Computed values

crystal; symmetry; method; shear modulus [GPa]; Young's modulus (Y) [GPa]
PbBiS₂F; P4/nmm, tetragonal; r2SCAN+rVV10; 26; 68
Y₂ThIr; Pnma, orthorhombic; r²SCAN; 27; 70
TlPt₂Se₃; P3̄m1, trigonal; r2SCAN+rVV10; 24; 60
Nb₅Sb₄; I4/m, tetragonal; r2SCAN+rVV10; 55; 141
ordered Hg₀.₅Cd₀.₅Se₀.₅S₀.₅; Cc, monoclinic; r2SCAN+rVV10; 14; 39
Hf₂Ni₃Al₅; Cmc2₁, orthorhombic; r²SCAN; 74; 190
TmAuW₂O₈; P2/c, monoclinic; r²SCAN; 31; 82
ScSnH; P6̄m2, hexagonal; r²SCAN; 52; 128